Simulation summary

compound  system  method  result
gaseous [GaHMe2]2  -  PBE0-D3(BJ)  Ga-H distance (centre to ligand) 1.754 Å; Ga-C distance (centre to ligand) 1.955 Å; intrinsic atomic orbital charge on the central Ga 0.70 e; Bader charge on the central Ga 1.27 e; distance between the two central atoms 2.597 Å
Ga(CH₃)₃ + Si₂H₆ → GaH(CH₃)₂ + CH₃SiH₂SiH₃ (gas-phase ligand exchange)  -  ωB97X-D3(BJ)  Ga-H distance (new bond in the first product) 1.58 Å; Ga-H Mayer bond order (new bond in the first product) 0.94; Hirshfeld charge on the Ga in the first product 0.47 e; Si-C distance (new bond in the second product) 1.88 Å; Si-C Mayer bond order (new bond in the second product) 1.11; Hirshfeld charge on the Si at the reaction site in the second product 0.23 e
gaseous GaHMe2⁺  doublet, cation of: hydridodimethylgallium  ωB97X-D3(BJ)  Ga-H distance (center to ligand) 1.533 Å; shortest Ga-C distance (center to ligand) 1.920 Å; longest Ga-C distance (center to ligand) 2.359 Å; C-Ga-C angle 102 degrees; smallest C-Ga-H angle 98 degrees; largest C-Ga-H angle 159 degrees
gaseous GaH2I  -  PBE0-D3(BJ)  Ga-H distance (centre to ligand) 1.543 Å; Ga-I distance (centre to ligand) 2.487 Å; intrinsic atomic orbital charge on the central Ga 0.45 e; Bader charge on the central Ga 1.16 e
gaseous GaH2(SMe)⁺  doublet, cation of: dihydrido(methanethiolato)gallium  ωB97X-D3(BJ)  Ga-H distance (center to ligand) 1.531 Å; Ga-S distance 2.410 Å; H-Ga-H angle 146 degrees; smallest H-Ga-S angle 106 degrees; largest H-Ga-S angle 108 degrees
gaseous GaHF2  -  PBE0-D3(BJ)  Ga-H distance (centre to ligand) 1.519 Å; Ga-F distance (centre to ligand) 1.732 Å; intrinsic atomic orbital charge on the central Ga 1.27 e; Bader charge on the central Ga 1.73 e
gaseous GaH(NMe2)2  -  PBE0-D3(BJ)  Ga-H distance (centre to ligand) 1.542 Å; Ga-N distance (centre to ligand) 1.815 Å; intrinsic atomic orbital charge on the central Ga 0.75 e; Bader charge on the central Ga 1.47 e
gaseous GaH3(py)⁻  doublet, anion of: trihydrido(pyridine)gallium  ωB97X-D3(BJ)  Ga-H distance (center to ligand) 1.608 Å; Ga-N distance 1.983 Å; smallest H-Ga-H angle 112 degrees; largest H-Ga-H angle 115 degrees; smallest H-Ga-N angle 105 degrees; largest H-Ga-N angle 107 degrees